hexagonal Ga2Th (#191), Pb_Ga center, -0.75% (0001) epitaxial strain, dopant fraction 1/16 by r2SCAN (remark: doubtful) -> DOS within ~0.4 eV of EF 0.458 states/eV per atom
orthorhombic TiZrN (100) surface (#31), film thickness 7.8 Å by LDA -> γ_surf 2.70 J/m2
Ga3AlAsP2Sb (Aem2), Hg substituting for Al, 1 in 4 by r2SCAN+SOC (remark: doubtful: it includes the strain energy of another functional's geometry) -> substitution energy 1.76 eV
orthorhombic ordered TaAs0.5P0.5 (010) surface (#44), film thickness 5.1 Å by PBEsol (remark: doubtful: it includes the strain energy of another functional's geometry) -> γ_surf 2.83 J/m2
HfO2 (P-3m1), sheet, 2 layers by PBE+D3(BJ) -> cleavage energy Ecl 0.35 J/m2
tetragonal WHfTe8 (#89) by MACE-MPA-0 (machine-learned potential) -> Hill shear modulus 23.40 GPa, VRH-averaged elastic modulus E 57.75 GPa, c11 74.59 GPa, c12 25.48 GPa, c13 10.97 GPa, c33 81.78 GPa
monoclinic Mo3ZrSe3Te5 (#6) by vdW-DF-C09 -> DOS within ~0.4 eV of EF 0.472 states/eV per atom
tetragonal CoMnTi2 (110) surface (#123), film thickness 8.3 Å by SevenNet-l3i5 (machine-learned potential) -> γ_surf 1.83 J/m2
hexagonal Co6ZrGe6 (#191) by WC (remark: doubtful: the average over energy may be far from the value at the Fermi level itself, and can even change the other way) -> DOS within ~0.4 eV of EF 0.731 states/eV per atom
HfSnO4 (P21/c), (010) surface, 7.2 Å film by r2SCAN -> E_vac − E_CBM 5.15 eV
Ba2PCl (R-3m), (11-20) surface, 4.6 Å film by r2SCAN -> ionization potential 3.02 eV
rhombohedral CdB2HfO6 (#148) by PBEsol -> lattice constant a 4.901 angstrom, length of lattice vector c 15.55 angstrom
rhombohedral SnTiMn2O6 (#146), Sc_Ti center, substituted fraction x = 1/4 by r2SCAN -> total spin moment per cell 0.997 μ_B, maximum local spin moment 4.154 μ_B
perovskite MgGeO3 (Pnma), (001) surface, 7.4 Å film by rigid-ion Morse (force field) -> γ_surf 1.87 J/m2
hexagonal MoSnSe4 (#187), Bi_Sn center, substituted fraction x = 1/4 by rev-vdW-DF2 -> lattice constant a 3.493 angstrom, length of lattice vector c 13.21 angstrom, mean distance between the dopant and its 6 nearest neighbours 2.847 angstrom, ΔV_atom/V_atom 1.510 %
baddeleyite-type titanium dioxide (010) surface, film thickness 7.3 Å by PBEsol -> E_vac − E_CBM 3.84 eV [experiment: TiO2 (rutile, P42/mnm): electron affinity 3.9 eV (approximate)]
cubic Ge3As4 (#215), V_Ge^0 center, germanium-rich, 28 atoms/cell by PBE -> defect formation energy 0.63 eV
trigonal Mg2SrSb2 (#164), Sb_Mg^0 center, pure-element reservoirs, 30-atom supercell by MACE-MPA-0 (machine-learned potential) -> defect formation energy 1.95 eV
monoclinic AlGa2InO6 (#8) by PBE -> average distance between Ga and its 4 nearest neighbours 1.877 angstrom, average distance between In and its 4 nearest neighbours 2.147 angstrom
orthorhombic RuTaTi2O8 (#71) by MACE-MPA-0 (machine-learned potential) -> Hill shear modulus 85.83 GPa, VRH-averaged elastic modulus E 226.3 GPa, highest phonon frequency at q = 0 for the cell used in the calculation 736.3 cm^-1, Poisson's ratio (Voigt–Reuss–Hill average) 0.318, longitudinal acoustic velocity (polycrystalline average) 7.166 km s⁻¹, transverse sound velocity vt of the polycrystalline aggregate 3.699 km s⁻¹
trigonal PtSeS (#156), V_Pt^0 center (next to 6 S), pure-element reservoirs, 36-atom supercell by vdW-DF-cx (remark: doubtful: it includes the strain energy of another functional's geometry) -> defect formation energy 3.72 eV
rhombohedral Sn2Mg2As3 (#160) by r2SCAN -> DOS within ~0.2 eV of EF 0.254 states/eV per atom
body-centered tetragonal indium by PBEsol -> DOS within ~0.4 eV of EF 0.425 states/eV per atom
tetragonal ordered Ta0.5Nb0.5Ru (#123) by LDA -> DOS within ~0.2 eV of EF 0.909 states/eV per atom